When the (010) surface of Mg2ZnO3 [Immm] (6.3 Å film) is calculated with PBEsol, the mean nearest-neighbor separation is 2.099 Å, the distance between the top and bottom atomic planes of the slab is 4.297 Å and the minimum interatomic distance is 2.074 Å. In the lab, bulk GeTe (R3m) shows an optical gap of 0.8 eV (crystalline, approximate absorption edge, probably Burstein-shifted above the true gap). When the (11-20) surface of alpha-GeTe [R3m] (8.3 Å film) is calculated with HSE06@PBE, the calculated electronic band gap is 0.91 eV.